Simulation summary

At the r2SCAN+rVV10 level, the (010) surface of ZnAlON [Pca21] shows a semilocal ionization energy of 5.93 eV and a semilocal EA of 3.20 eV.